DFT results

Q: What does r2SCAN give for In incorporated on the Sr sublattice (In_Sr) (9-fold site) in Sr2BN2F (Pnma, orthorhombic) (1 of 16 replaced)?
A: The unit cell dimension a is 9.857 Å, the lattice parameter b is 3.910 Å, the c-axis lattice parameter is 10.24 Å, the ⟨d_NN⟩ (dopant site, 9-fold coordination) is 2.761 Å and the change in average atomic volume is 0.372 %.

Q: What does PBEsol give for Hg incorporated on the B sublattice (Hg_B) in chalcopyrite CuBSe2 (1 of 8 replaced)?
A: The theoretical widest DOS gap near the Fermi level E_F is 1.499 eV and the theoretical energy gap between occupied and unoccupied states is 0.000 eV.

Task: estimate the PBEsol result for BaSr2O3 (Immm, orthorhombic).
Answer: formation energy -2.72 eV/atom

Q: What does SOGGA11 give for a neutral As antisite on the Sn site (As_Sn) in Y10Sn3As3 (P-62m, hexagonal) (supercell of 32 atoms)?
A: The near-Fermi-level density of states (DOS, window half-width ≈ 0.4 eV) is 0.741 states/eV per atom.

Task: estimate the PBEsol result for Li2BaSiTe4 (I-42m, tetragonal).
Answer: electron effective mass m* 0.32 m0

Task: estimate the LDA result for SnSiS2Te2 (P21).
Answer: theoretical energy band gap 0.80 eV

Q: What does SCAN+rVV10 give for ZrPt6Ag (P4/mmm, tetragonal)?
A: The near-Fermi-level density of states (DOS, window half-width ≈ 0.4 eV) is 0.721 states/eV per atom.

Q: What does OFR2 give for V4Cr3Ir (P4/mmm, tetragonal)?
A: The near-Fermi-level density of states (DOS, window half-width ≈ 0.4 eV) is 0.607 states/eV per atom.

Q: What does HSE06 give for the CrPdAs (0 1 0) surface (Pnma, orthorhombic) (7.5 Å thick film)?
A: The work function is 4.60 eV.

Task: estimate the HSEsol result for Pt incorporated on the Si sublattice (Pt_Si) in tetragonal iron disilicide (1 of 16 replaced).
Answer: near-Fermi-level density of states (DOS, window half-width ≈ 0.4 eV) 0.168 states/eV per atom

Task: estimate the r2SCAN result for the MnFeSi (10-10) surface (P-62m, hexagonal) (16.4 Å thick film).
Answer: surface formation energy 2.28 J/m^2

Q: What does rev-vdW-DF2 give for In8N3As5 (Pmm2, orthorhombic)?
A: The theoretical energy gap between occupied and unoccupied states is 0.000 eV.

Task: estimate the PBEsol result for a thin film exposing the (010) face of V4Ni2P3 (film thickness ca. 10 Å, Miller–Bravais indices {10-10} in the hexagonal parent, W substitution at the outermost V positions).
Answer: near-Fermi-level density of states (DOS, window half-width ≈ 0.2 eV) 0.742 states/eV per atom

Task: estimate the HSE06 result for Co5Si (P4/mmm) (remark: doubtful: the cells may be in different spin or electronic states, so their differences needn't come from the stated change).
Answer: magnetic moment per atom 1.30 μB per atom

Task: estimate the MS-B86bl result for the Y3Pd2Al (1 1 0) surface (P4/mmm, tetragonal) (7.3 Å thick film).
Answer: work function 3.23 eV

Task: estimate the HSE06 result for As incorporated on the S sublattice (As_S) (5-fold site) in Ba2SiO2S2 (P21/m, monoclinic) (1 of 8 replaced).
Answer: substitution energy E_sub 3.11 eV

Task: estimate the SevenNet-l3i5 (machine-learned potential) result for O3-sodium titanium disulfide (R-3m, rhombohedral).
Answer: formation energy -1.37 eV/atom

Q: What does HSE06 give for a neutral Pt antisite on the Al site (Pt_Al) in Y2PtAl (P4/mmm, tetragonal) (supercell of 32 atoms)?
A: The near-Fermi-level density of states (DOS, window half-width ≈ 0.4 eV) is 0.385 states/eV per atom.

Task: estimate the r2SCAN result for the RbK2I3 (1 0 0) surface (Immm, orthorhombic) (10.0 Å thick film).
Answer: CBM depth below vacuum 1.42 eV

Task: estimate the r2SCAN result for the LaAgSb2 (1 0 0) surface (P4/nmm, tetragonal) (4.4 Å thick film).
Answer: work function 4.38 eV

Task: estimate the MEAM (force field) result for Mn5Fe (P-6m2, hexagonal).
Answer: aggregate shear-wave velocity V_S 1.763 km s⁻¹ and Debye temperature (elastic) 256.9 K

Task: estimate the HSEsol result for a thin film exposing the (001) face of Zr3As2 (with a thickness of about 10 Å).
Answer: near-Fermi-level density of states (DOS, window half-width ≈ 0.2 eV) 0.506 states/eV per atom

Q: What does SOGGA give for the VCrFe2 (1 1 0) surface (F-43m, cubic) (6.0 Å thick film) (remark: doubtful)?
A: The magnetic moment per atom is 0.66 μB per atom.

Q: What does PBEsol+D3(BJ) give for a 2D sheet of Mg2SeI2 (P-3m1, trigonal) (1L)?
A: The CBM depth below vacuum is 3.64 eV.

Q: What does r2SCAN give for a neutral N vacancy (V_N) (next to 2 Ti and 4 W) in Ti2TaW3N6 (Pmm2, orthorhombic) (supercell of 24 atoms)?
A: The mean radial displacement of the defect's first coordination shell (positive outward) is -0.008 Å and the greatest distance moved by any host atom is 0.030 Å.

Q: What does PBEsol give for a thin film exposing the (110) face of Ti3Te4 (~7 Å thick, outermost Te replaced by S)?
A: The work function is 4.49 eV.

Task: estimate the r2SCAN result for the BaRhIn2 (0 0 1) surface (Cmcm, orthorhombic) (4.0 Å thick film).
Answer: ⟨d_NN⟩ 2.784 Å, slab thickness between the outermost nuclei 2.957 Å and closest atom–atom distance 2.734 Å

Q: What does HSE06 give for a 2D sheet of InGaSSe?
A: The theoretical widest DOS gap near the Fermi level E_F is 2.327 eV and the theoretical energy gap between occupied and unoccupied states is 2.327 eV.

Task: estimate the r2SCAN result for a neutral Ga antisite on the Zn site (Ga_Zn) (4-fold site) in YZn2Ga2 (P4/nmm, tetragonal) (supercell of 30 atoms).
Answer: mean radial displacement of the defect's first coordination shell (positive outward) 0.029 Å and greatest distance moved by any host atom 0.034 Å

Task: estimate the r2SCAN result for a neutral S vacancy (site 2 of 3) in Mg3Zn3S5Se (Cm) (36-atom cell).
Answer: theoretical widest DOS gap near the Fermi level E_F 2.735 eV and theoretical energy gap between occupied and unoccupied states 2.735 eV

Task: estimate the HSE06 result for a neutral N vacancy (V_N) in Hf3SnN2 (P63/mmc, hexagonal) (supercell of 36 atoms).
Answer: near-Fermi-level density of states (DOS, window half-width ≈ 0.4 eV) 0.251 states/eV per atom

Q: What does HSE06 give for magnesium tetraphosphide (MgP4) (P21/c, monoclinic)?
A: The theoretical energy band gap is 1.21 eV.